Simulation summary

compound  symmetry  case  method  result
Cs3VMo2(SO4)6  P-3, No. 147  gap: HSE06, wavelength: 589, thickness: 500  r2SCAN+U with independent particles and HSE06's gap  abs. coeff. (589 nm) 0.00 per μm; theoretical maximum solar cell efficiency for a film 500 nm thick 3.6 %; ion-clamped dielectric constant within the independent-particle approximation (IPA) 2.78
Cs2Rb2NaSnWO3F9  R3m, No. 160  -  r²SCAN  crystallographic density Dx 4.88 g cm⁻³; energy above the lowest-energy combination of other phases 9 meV per atom; cohesion energy 4.52 eV/atom
Y2MgCo2  Immm, No. 71  -  r²SCAN  cell volume per atom 20.2 A^3/atom
Au7Hg  P-6m2, No. 187  -  r²SCAN  crystallographic density Dx 18.27 g cm⁻³; energy above the lowest-energy combination of other phases 25 meV per atom; cohesion energy 3.03 eV/atom; N(EF) 0.30 per eV per atom
Bi3Ge3O11  Pn-3  -  r²SCAN  E_f -1.53 eV/atom
BaHf3V8O24  P-1  -  HSE  crystallographic density Dx 4.72 g cm⁻³; energy above the lowest-energy combination of other phases 51 meV per atom
NiIr3Si3As  R3, No. 146  spin-restricted  r²SCAN  E_f -0.28 eV/atom
Ac4SiP2Se  P4/mmm, No. 123  -  HSE  theoretical electronic band gap 0.00 eV